First-principles data

HSE06 hybrid DFT predicts that a cobalt dopant on a zirconium site (Co_Zr) in monoclinic ZrO2 (P2_1/c, no. 14) (charge +1, spin 2, about C1 symmetry, nucleus: Zr with 7 O at 2.04 to 2.28 Å, 3.15 Å from the atom with the most spin) (remark: hardly checked against measurements for such a metal; a lower, rearranged state exists; the ground state is unsure; the isotropic part lacks core polarization) has a Zr-91 spin-dipolar hyperfine constant A_dip (A∥ = A_iso + 2A_dip) of -0.72 MHz.
DD-PBE0 on HSE06 geometries gives a fluorine–lanthanum defect pair (F_O–La_Zr) in ordered Hf0.5Zr0.5O2 (Pc, no. 7) (polar orthorhombic phase, Hf and Zr in alternate (001) planes, charge +1, spin 1/2, on the O site with 2 Hf and 1 Zr at a mean 2.11 Å, about C1 symmetry, nucleus: Zr with 7 O at 2.02 to 2.29 Å, 2.12 Å from the atom with the most spin) (remark: a lower, rearranged state exists; the isotropic part lacks core polarization) a Zr-91 spin-dipolar hyperfine constant A_dip (A∥ = A_iso + 2A_dip) of -0.82 MHz.